Simulation summary

Crystal, System, Method, Remark, Result
Fe_2 cluster on α-cristobalite SiO2(101) with 4.9 single silanols per nm², "most favorable adsorption geometry found, cluster unreacted with the surface", HSE06+D3(BJ)//r2SCAN+rVV10, the same calculation in r2SCAN+rVV10 missed its lab check; rests on an intact structure that is metastable against reacting with the surface, "per-atom dissociation energy of the supported cluster into isolated adatoms 0.23 eV; energy to remove one atom from the cluster as an isolated adatom 0.47 eV; per-atom atomisation energy of the adsorbed cluster into gas-phase atoms, leaving the clean slab 0.81 eV"
Ni_2 cluster on the bare buckled-dimer Ge(100) surface in its p(2×2) cell, "most stable isomer identified, with any surface reaction", r2SCAN+rVV10, "this method missed its lab check; an atom lies within the surface; the lowest form lies wholly beneath the top layer; it reacts with the surface, and a lower structure may well be missing", per-atom dissociation energy of the supported cluster into isolated adatoms -0.38 eV
cluster of 5 Bi atoms on freestanding single-layer MoS2 with one S vacancy per 16 top-layer S sites, "most favorable adsorption geometry found, cluster unreacted with the surface", PBEsol, the same calculation in r2SCAN+rVV10 missed its lab check; each separated part has a vacancy of its own, "per-atom dissociation energy of the supported cluster into isolated adatoms -0.69 eV; energy to remove one atom from the cluster as an isolated adatom -0.55 eV; fragmentation energy, N → 3 + 2 atoms, both fragments adsorbed 1.37 eV"
"Mo2/(NH2 + H)/Si(100)-(2×1) (one pair on each dimer, all NH2 on the same side of the row)", "most stable isomer identified, with any surface reaction", rev-vdW-DF2, "the same calculation in r2SCAN+rVV10 missed its lab check; may include a change of the surface itself; an atom lies within the surface; the lowest form lies wholly beneath the top layer; it reacts with the surface, and a lower structure may well be missing", per-atom dissociation energy of the supported cluster into isolated adatoms 0.65 eV
Nb_6 supported on bare W2N(001) with the tetragonal β-Mo2N structure, "most favorable adsorption geometry found, cluster unreacted with the surface", r2SCAN+rVV10, "this method missed its lab check; a larger cell may hold a lower, longer shape; rests on an intact structure that is metastable against reacting with the surface; the slab's magnetism may be an artefact; the surface is metastable, as it has a lower form", "per-atom dissociation energy of the supported cluster into isolated adatoms 0.71 eV; energy per metal atom referenced to the bulk phase of the metal 0.42 eV; per-atom atomisation energy of the adsorbed cluster into gas-phase atoms, leaving the clean slab 6.34 eV; fragmentation energy, N → 4 + 2 atoms, both fragments adsorbed 1.23 eV; fragmentation energy, N → 3 + 3 atoms, both fragments adsorbed 1.62 eV"
clean AlN(10-10) surface with an adsorbed Ni_3 cluster, "most favorable adsorption geometry found, cluster unreacted with the surface", rev-vdW-DF2, "the same calculation in r2SCAN+rVV10 missed its lab check; a cluster changed between flat and heaped in this method; the heaped form may be barely stable, or a saddle", per-atom dissociation energy of the supported cluster into isolated adatoms 0.66 eV; energy to remove one atom from the cluster as an isolated adatom 0.99 eV
Zn_2 cluster on monolayer MoSe2, "most favorable adsorption geometry found, cluster unreacted with the surface", r2SCAN+rVV10, this method missed its lab check, "per-atom dissociation energy of the supported cluster into isolated adatoms 0.12 eV; energy to remove one atom from the cluster as an isolated adatom 0.23 eV; energy per metal atom referenced to the bulk phase of the metal 1.37 eV; per-atom atomisation energy of the adsorbed cluster into gas-phase atoms, leaving the clean slab 0.32 eV"
Sn_n cluster (n = 2) adsorbed on a 1T-phase PtSe2 monolayer, "most favorable adsorption geometry found, cluster unreacted with the surface", HSE06+D3(BJ)//r2SCAN+rVV10, the same calculation in r2SCAN+rVV10 missed its lab check; the program warned about an electronic state, "per-atom dissociation energy of the supported cluster into isolated adatoms 0.62 eV; energy to remove one atom from the cluster as an isolated adatom 1.24 eV; per-atom atomisation energy of the adsorbed cluster into gas-phase atoms, leaving the clean slab 2.29 eV"
supported Pt3 cluster on the bare (10-10) facet of ZnO in the wurtzite (B4) structure, "most favorable adsorption geometry found, cluster unreacted with the surface", rev-vdW-DF2, the same calculation in r2SCAN+rVV10 missed its lab check; the intact adatom is only metastable; rests on an intact structure that is metastable against reacting with the surface; the flat form isn't level, per-atom dissociation energy of the supported cluster into isolated adatoms 1.03 eV; energy to remove one atom from the cluster as an isolated adatom 2.06 eV
a 6-atom Re cluster on bare monoclinic HfO2(-111), "lowest form found, unreacted with the surface", r2SCAN+rVV10, this method missed its lab check; rests on an intact structure that is metastable against reacting with the surface, "per-atom dissociation energy of the supported cluster into isolated adatoms 3.13 eV; energy to remove one atom from the cluster as an isolated adatom 3.61 eV; fragmentation energy, N → 4 + 2 atoms, both fragments adsorbed 4.69 eV; fragmentation energy, N → 3 + 3 atoms, both fragments adsorbed 4.86 eV"
adsorbed Zn 3-mer on clean rutile-type TiO2(110), "most favorable adsorption geometry found, cluster unreacted with the surface", PBEsol, the same calculation in r2SCAN+rVV10 missed its lab check; depends on the slab's thickness; the flat form isn't level, "per-atom dissociation energy of the supported cluster into isolated adatoms 0.71 eV; energy to remove one atom from the cluster as an isolated adatom 1.08 eV; energy per metal atom referenced to the bulk phase of the metal 0.62 eV; per-atom atomisation energy of the adsorbed cluster into gas-phase atoms, leaving the clean slab 0.97 eV"
Mn_3 adsorbed on bare NiSi(010) in the Pnma setting with b as the shortest cell edge, "most stable isomer identified, with any surface reaction", r2SCAN+rVV10, "this method missed its lab check; may include a change of the surface itself; it reacts with the surface, and a lower structure may well be missing; its magnetic state differs between methods; the thin slab distorts; the surface is metastable, as it has a lower form", "per-atom dissociation energy of the supported cluster into isolated adatoms 0.02 eV; per-atom atomisation energy of the adsorbed cluster into gas-phase atoms, leaving the clean slab 3.95 eV"
"Co_4 on TiN(111) terminated by a complete O layer in the sites of the next N layer, with one-third of the O atoms carrying H", "most favorable adsorption geometry found, cluster unreacted with the surface", r2SCAN+rVV10, this method missed its lab check; rests on an intact structure that is metastable against reacting with the surface; an idealized termination, "per-atom dissociation energy of the supported cluster into isolated adatoms 0.86 eV; energy to remove one atom from the cluster as an isolated adatom 1.41 eV; per-atom atomisation energy of the adsorbed cluster into gas-phase atoms, leaving the clean slab 2.64 eV; fragmentation energy, N → 2 + 2 atoms, both fragments adsorbed 1.92 eV"
clean TiC(100) surface with an adsorbed Zn_2 cluster, "most favorable adsorption geometry found, cluster unreacted with the surface", r2SCAN+rVV10, this method missed its lab check, "per-atom dissociation energy of the supported cluster into isolated adatoms 0.53 eV; energy to remove one atom from the cluster as an isolated adatom 1.07 eV; energy per metal atom referenced to the bulk phase of the metal 0.73 eV; per-atom atomisation energy of the adsorbed cluster into gas-phase atoms, leaving the clean slab 0.96 eV"
"Ag_5 on Mo(110)-(2×1)-O (0.5 ML, threefold hollow sites)", "most favorable adsorption geometry found, cluster unreacted with the surface", PBEsol, "the same calculation in r2SCAN+rVV10 missed its lab check; a larger cell may hold a lower, longer shape", "per-atom dissociation energy of the supported cluster into isolated adatoms 0.05 eV; energy to remove one atom from the cluster as an isolated adatom -0.05 eV; energy per metal atom referenced to the bulk phase of the metal 0.71 eV; per-atom atomisation energy of the adsorbed cluster into gas-phase atoms, leaving the clean slab 2.38 eV"
a 6-atom Re cluster on bare β-Mo2N(001), "lowest form found, unreacted with the surface", RPBE, "the same calculation in r2SCAN+rVV10 missed its lab check; a larger cell may hold a lower, longer shape; rests on an intact structure that is metastable against reacting with the surface; a cluster reacted with the surface in this method", "per-atom dissociation energy of the supported cluster into isolated adatoms 1.22 eV; energy to remove one atom from the cluster as an isolated adatom 1.31 eV; energy per metal atom referenced to the bulk phase of the metal 1.54 eV; per-atom atomisation energy of the adsorbed cluster into gas-phase atoms, leaving the clean slab 5.51 eV; fragmentation energy, N → 3 + 3 atoms, both fragments adsorbed 3.52 eV"
Bi_2 cluster on the bare TiSi2(001) surface of the C54 phase, "most stable isomer identified, with any surface reaction", r2SCAN+rVV10, "this method missed its lab check; it reacts with the surface, and a lower structure may well be missing; the thin slab distorts; the surface is metastable, as it has a lower form", "per-atom dissociation energy of the supported cluster into isolated adatoms -0.43 eV; per-atom atomisation energy of the adsorbed cluster into gas-phase atoms, leaving the clean slab 3.23 eV"
3-atom Mn cluster on bare distorted cubic TaN(100), "most favorable adsorption geometry found, cluster unreacted with the surface", r2SCAN+rVV10, "this method missed its lab check; a much lower form may have been missed; rests on an intact structure that is metastable against reacting with the surface; the slab's magnetism may be an artefact; a soft, vacancy-free slab, unlike the real crystal", per-atom dissociation energy of the supported cluster into isolated adatoms 0.53 eV
5-atom Zn cluster on the Ag(111) surface, "most favorable adsorption geometry found, cluster unreacted with the surface", PBEsol, the same calculation in r2SCAN+rVV10 missed its lab check, "per-atom dissociation energy of the supported cluster into isolated adatoms 0.19 eV; energy to remove one atom from the cluster as an isolated adatom 0.41 eV; energy per metal atom referenced to the bulk phase of the metal 0.28 eV; per-atom atomisation energy of the adsorbed cluster into gas-phase atoms, leaving the clean slab 1.30 eV; fragmentation energy, N → 3 + 2 atoms, both fragments adsorbed 0.51 eV"
clean GaN(10-10) surface with an adsorbed Ru_4 cluster, "most favorable adsorption geometry found, cluster unreacted with the surface", HSE06+D3(BJ)//r2SCAN+rVV10, "the same calculation in r2SCAN+rVV10 missed its lab check; the intact adatom is only metastable; a larger cell may hold a lower, longer shape; its magnetic state differs between methods", per-atom dissociation energy of the supported cluster into isolated adatoms 1.08 eV
Ti_6 cluster on monolayer WS2, "most favorable adsorption geometry found, cluster unreacted with the surface", PBEsol, the same calculation in r2SCAN+rVV10 missed its lab check; the intact adatom is only metastable; rests on an intact structure that is metastable against reacting with the surface, per-atom dissociation energy of the supported cluster into isolated adatoms 1.79 eV; energy to remove one atom from the cluster as an isolated adatom 2.27 eV
a 4-atom Co cluster on bare monoclinic ZrO2(-111), "lowest form found, unreacted with the surface", rev-vdW-DF2, the same calculation in r2SCAN+rVV10 missed its lab check; rests on an intact structure that is metastable against reacting with the surface, per-atom dissociation energy of the supported cluster into isolated adatoms 1.48 eV; energy to remove one atom from the cluster as an isolated adatom 2.02 eV
3-atom Pd cluster on the Al(111) surface, "most favorable adsorption geometry found, cluster unreacted with the surface", r2SCAN+rVV10, this method missed its lab check, "per-atom dissociation energy of the supported cluster into isolated adatoms 0.16 eV; energy to remove one atom from the cluster as an isolated adatom 0.30 eV; per-atom atomisation energy of the adsorbed cluster into gas-phase atoms, leaving the clean slab 4.74 eV"
Zn_n cluster (n = 2) adsorbed on a 1T-phase HfS2 monolayer, "most favorable adsorption geometry found, cluster unreacted with the surface", PBEsol, the same calculation in r2SCAN+rVV10 missed its lab check, "per-atom dissociation energy of the supported cluster into isolated adatoms 0.26 eV; energy to remove one atom from the cluster as an isolated adatom 0.53 eV; energy per metal atom referenced to the bulk phase of the metal 1.08 eV; per-atom atomisation energy of the adsorbed cluster into gas-phase atoms, leaving the clean slab 0.50 eV"
"a 2-atom Cu cluster on 4H-SiC(0001), with one H on each top Si atom", "lowest form found, unreacted with the surface", PBEsol, the same calculation in r2SCAN+rVV10 missed its lab check; rests on an intact structure that is metastable against reacting with the surface, per-atom dissociation energy of the supported cluster into isolated adatoms 0.58 eV; energy to remove one atom from the cluster as an isolated adatom 1.16 eV
a 6-atom Pd cluster on monolayer MoTe2, "lowest form found, unreacted with the surface", r2SCAN+rVV10, this method missed its lab check, "per-atom dissociation energy of the supported cluster into isolated adatoms 0.23 eV; energy to remove one atom from the cluster as an isolated adatom 0.36 eV; per-atom atomisation energy of the adsorbed cluster into gas-phase atoms, leaving the clean slab 3.10 eV"
"Al_4/β-Si3N4(10-10) with surface NH2 and NH densities of 4.5 and 4.5 nm⁻², respectively", "most favorable adsorption geometry found, cluster unreacted with the surface", PBEsol, the same calculation in r2SCAN+rVV10 missed its lab check; may include a change of the surface itself, "per-atom dissociation energy of the supported cluster into isolated adatoms 1.20 eV; energy per metal atom referenced to the bulk phase of the metal 1.33 eV; per-atom atomisation energy of the adsorbed cluster into gas-phase atoms, leaving the clean slab 2.48 eV; fragmentation energy, N → 2 + 2 atoms, both fragments adsorbed 2.71 eV"
2-atom Mg cluster on the Ta(110) surface, "most favorable adsorption geometry found, cluster unreacted with the surface", PBEsol, the same calculation in r2SCAN+rVV10 missed its lab check, "per-atom dissociation energy of the supported cluster into isolated adatoms -0.01 eV; energy to remove one atom from the cluster as an isolated adatom -0.03 eV; energy per metal atom referenced to the bulk phase of the metal -0.42 eV; per-atom atomisation energy of the adsorbed cluster into gas-phase atoms, leaving the clean slab 2.14 eV"
Zn_3 supported on single-layer h-BN, "most favorable adsorption geometry found, cluster unreacted with the surface", r2SCAN+rVV10, this method missed its lab check, "per-atom dissociation energy of the supported cluster into isolated adatoms 0.17 eV; energy to remove one atom from the cluster as an isolated adatom 0.42 eV; energy per metal atom referenced to the bulk phase of the metal 1.37 eV; per-atom atomisation energy of the adsorbed cluster into gas-phase atoms, leaving the clean slab 0.32 eV"
clean TaC(100) surface with an adsorbed In_2 cluster, "most favorable adsorption geometry found, cluster unreacted with the surface", r2SCAN+rVV10, this method missed its lab check, "per-atom dissociation energy of the supported cluster into isolated adatoms 0.27 eV; energy to remove one atom from the cluster as an isolated adatom 0.54 eV; per-atom atomisation energy of the adsorbed cluster into gas-phase atoms, leaving the clean slab 2.74 eV"
a 3-atom Zn cluster on Ti(0001), "lowest form found, unreacted with the surface", r2SCAN+rVV10, this method missed its lab check; the slab's magnetism may be an artefact, "per-atom dissociation energy of the supported cluster into isolated adatoms 0.16 eV; energy to remove one atom from the cluster as an isolated adatom 0.29 eV; energy per metal atom referenced to the bulk phase of the metal -0.18 eV; per-atom atomisation energy of the adsorbed cluster into gas-phase atoms, leaving the clean slab 1.87 eV"
clean InP(110) surface with an adsorbed Pd_3 cluster, "most stable isomer identified, with any surface reaction", PBEsol, "the same calculation in r2SCAN+rVV10 missed its lab check; an atom lies within the surface; includes the cost of raising sunken adatoms to the surface; it reacts with the surface, and a lower structure may well be missing", per-atom dissociation energy of the supported cluster into isolated adatoms 0.28 eV